Crystal & Space group & Functional & Bulk modulus K [GPa] \\
\hline
Al7O3(PO4)5 & P1 & r2SCAN & 42 \\